First-principles data

Formula & Symmetry & System & Theory & Remark & Result \\
\hline
clean Cu(111) & - & iodoethane adsorbed, supercell area of 0.88 nm² & rev-vdW-DF2//r2SCAN+rVV10 & this method missed its lab check on desorption & molecular adsorption energy (negative if bound) -0.66 eV \\
L12 Al$_{3}$Li & - & - & HSE06 & not checked against measurements & total Fermi surface area, summed over both spins 37.0 Å⁻²; v$_{F}$ (Fermi-surface average) 14.1 ×10⁵ m/s; g(E$_{F}$), electronic density of states per atom at the Fermi level 0.273 states/(eV atom) \\
HfCl$_{3}$ + Cl⁺ + 2e⁻ channel in the electron ionization of gas-phase HfCl$_{4}$ & - & - & B2GP-PLYP-D3(BJ)//ωB97X-D3(BJ) & not checked against measurements & thermodynamic energy threshold E$_{thr}$ at 0 K 18.14 eV \\
a free-standing (001) film of 4 cation layers cut from tetragonal (P42/nmc) ZrO2 & - & indexed on a 3.6 × 3.6 × 5.2 Å cell, with 2 H2O taken up on each face per 26 Å² cell & PBEsol on r2SCAN+rVV10 geometries & not checked against measurements; the film left that phase as it relaxed, and what it became depends on the search; sensitive to the arrangement of H & vacuum-level difference ΔE$_{vac}$ between the two sides (absolute value) 0.01 eV \\
Rh(acac)3 adsorbed on Rh(111) precovered with 3.8 CO per nm² & - & 1.57 nm² cell, acac: acetylacetonate & rev-vdW-DF2 & - & net Bader charge of the adsorbate -0.34 e; change in surface work function after adsorption -1.81 eV; maximum harmonic vibrational wavenumber of the adsorbate 3114 cm-1 \\
gas-phase dissociative electron attachment e⁻ + MoCp2F → MoCpF⁻ + Cp & - & - & PBE0-D3(BJ)//ωB97X-D3(BJ) & not checked against measurements & thermodynamic energy threshold E$_{thr}$ at 0 K 2.90 eV \\
Co–Re pair (neutral atoms, isolated) & - & head-on approach along the lowest potential curve found, at the stated c.m. energy & scalar-relativistic r2SCAN & not checked against measurements; r2SCAN's free Co atom has a configuration that isn't the lowest in CCSD(T); lacks spin-orbit coupling, which matters here & classical turning point at 1 eV 1.697 angstrom; classical turning point at 3 eV 1.606 angstrom; classical turning point at 10 eV 1.452 angstrom; classical turning point at 30 eV 1.271 angstrom; classical turning point at 100 eV 1.052 angstrom \\
amorphous-phase In$_{2}$O$_{3}$ & - & metal with a share of the trapped electrons at interstitial H (charge -1; with two electrons trapped on metals) & r2SCAN & such values missed their lab check, which had only other elements; a learned potential made the glass; most sites may ionize in a larger cell; some sites aren't minima in HSE06; most sites include a lasting rearrangement of the glass; most sites are probably less stable than at charge +1 & site-averaged magnitude of C_Q for ¹¹⁵In coordinated to 5 O (5 sites) 166 MHz \\
layered hexagonal (held flat) Ga0.75Sc0.25N with In on 4.17% of the cation sites & - & stress-free, one quasi-random Ga34Sc12In2N48 cell & LDA & not checked against measurements & E − E$_{wz}$ 250.8 meV per formula unit \\
Hf$_{2}$Ni$_{2}$Sn & #127 & r2SCAN lattice parameters and atomic positions & PBEsol + Boltzmann transport with a constant mean free path & the same calculation in r2SCAN missed its lab check; so anisotropic that a polycrystal's value can lie far from the mean & apparent carrier concentration from the magnitude of the mean Hall coefficient at 295 K 2.16 ×10²² cm⁻³; Hall mobility μ$_{H}$ at 295 K per nanometer of mean free path 1.72 cm²/(V s) \\
1 ML pseudomorphic Ru/Ir(111) & - & - & r2SCAN+rVV10 & the added element's arrangement is assumed & work function 5.3 eV \\
the Σ11 (113)[1-10] symmetric tilt grain boundary in fcc Al & - & - & r2SCAN & not checked against measurements & W$_{sep}$ 1.95 J/m^2 \\
a free-standing (0001) film of 3 cation layers cut from wurtzite (P63mc) GaN & - & 2×2 cell, with 3 × (OH⁻ added on the positive face and H⁺ added on the negative face) per 35 Å² cell & PBEsol on r2SCAN+rVV10 geometries & not checked against measurements & surface formation energy (mean of both faces, relative to the crystal and free H2O at 0 K) 0.2 J/m^2; E − E(bulk P63mc wurtzite + free H$_{2}$O) at 0 K 70.8 meV per cation \\
reaction AlF(OH)⁺(g) → Al(OH)(g) + F⁺(g) & - & - & ωB97M-V//ωB97X-D3(BJ) & not checked against measurements & dissociation energy at 0 K 14.02 eV \\
lanthanum-doped TiO$_{2}$ anatase with interstitial lithium (1 La in place of Ti and 1 Li_int in 8 formula units) & - & most stable of the configurations tested, unstressed P1 structure, axes as in ideal anatase with a ≤ b, single-domain constant-strain values at 0 K & r2SCAN+rVV10 with PBEsol's Born charges and ε∞ & this method missed its lab check; the cell is polar, so this may be a frozen ferroelectric's response & smallest eigenvalue of the static dielectric tensor 22.0; intermediate principal component of the diagonalized static dielectric tensor 32.0; maximum static dielectric eigenvalue ε$_{max}$ 50.5 \\
methylated amorphous SiO2 (a model of SiOCH), with 2.8 Si-CH3 and 1.4 OH per nm² & - & reaction O-H* + Ru(C6H6)(chd) → O-Ru(C6H6)(chd·H)* (Ru(C6H6)(chd) = (benzene)(1,3-cyclohexadiene)ruthenium) at a full inhibitor layer of (dimethylamino)trimethylsilane (bound by SiMe3(NMe2) + H* → SiC3H9* + C2H7N; 0.7 per nm²), 1.45 nm² cell & rev-vdW-DF2//r2SCAN+rVV10 & not checked against measurements; one patch of a glass that a learned potential made; the slab may have a lower form & E$_{TS}$ − E(separated reactants) 1.11 eV; activation energy from the adsorbed state 1.68 eV; ΔE$_{TS}$, inhibited minus uninhibited surface, each at its best site 0.82 eV; reaction energy with the products still adsorbed, referenced to the separated reactants 0.03 eV \\
β-gallium oxide & #12 & carbon-on-oxygen substitution (C$_{\mathrm{O}}$), triply coordinated O position with two Ga neighbors on tetrahedral sites, C shifts off-site during optimization, much like an interstitial next to a vacancy, +4 charged defects at 1×10²⁶ m⁻³, no scattering by free electrons or holes & r2SCAN + T-matrix and Boltzmann transport & this method missed its lab check on dopants that give free carriers; rough, as a distortion around the defect is nearly unstable & average phonon-defect scattering rate at 1.5 THz due to the mass difference only 0.0012 ns⁻¹; average phonon-defect scattering rate at 2 THz due to the mass difference only 0.0041 ns⁻¹; average phonon-defect scattering rate at 3 THz due to the mass difference only 0.019 ns⁻¹; average phonon-defect scattering rate at 4 THz due to the mass difference only 0.074 ns⁻¹; average phonon-defect scattering rate at 6 THz due to the mass difference only 2.5 ns⁻¹ \\
substitution of C$_{2}$H$_{3}$N for H$_{2}$O in aqueous [Zn(H$_{2}$O)$_{6}$]²⁺ to form [Zn(C$_{2}$H$_{3}$N)(H$_{2}$O)$_{5}$]²⁺ & - & ligand, in any protonation state: acetonitrile & r2SCAN-D4/SMD//B3LYP-D4 with 12 explicit outer waters & the same calculation in ωB97M-V/SMD missed its lab check; the method's mean absolute error on like measurements is 1.9 log units & decadic logarithm of the complexation constant at 25 °C 1.6 \\
reaction AlCpCl2* → AlCl2* + (Cp)* on Al/Co-terminated CoAl(110) & - & - & r2SCAN+rVV10//rev-vdW-DF2 & this method puts whole depositions too far uphill; the slab's lower magnetic state isn't used & reaction energy with each species adsorbed separately 0.46 eV \\
gas-phase dissociative electron attachment e⁻ + SiMe2Br2 → SiMe2Br⁻ + Br & - & - & ωB97M-V//ωB97X-D3(BJ) & not checked against measurements & thermodynamic energy threshold E$_{thr}$ at 0 K 2.43 eV \\
hydroxylated wurtzite ZnO(0001) with 5.6 nm⁻² bridging OH, dosed to an adsorbed HF coverage of 3.7 nm⁻² & - & cell area 1.08 nm² & HSE06//r2SCAN+rVV10 & a rebuilt layer, which a real surface needn't reach; the polar slab has an unscreened field & change in vacuum level on surface modification, aligned to the potential in the slab interior 2.52 eV \\
amorphous-phase InGaZnO$_{4}$ & - & O atom (bonded to 1 In and 2 Zn at 1.89 to 2.11 Å), quenched, defect-free, sample ID 4 & r2SCAN & such values missed their lab check; a learned potential made the glass & oxygen-17 quadrupolar coupling C_Q 4.80 MHz; electric field gradient asymmetry parameter 0.32 \\
B33 ZrNi & #63 & crystal structure from r2SCAN, cell edges a, c, b in order of increasing length & HSE06 + Boltzmann transport with a constant mean free path & the same calculation in r2SCAN missed its lab check; the lattice has imaginary phonons at 295 K in one or more functionals & apparent carrier concentration from the magnitude of the mean Hall coefficient at 295 K 4.58 ×10²² cm⁻³; Hall mobility μ$_{H}$ at 295 K per nanometer of mean free path 0.811 cm²/(V s) \\
the gas-phase dissociation CH2NHMe → MeN=CH2 + H & - & parent molecule: methylaminomethyl radical & r2SCAN-D4//ωB97X-D3(BJ) & not checked against measurements & energy required to break the bond at T = 0 K 1.65 eV \\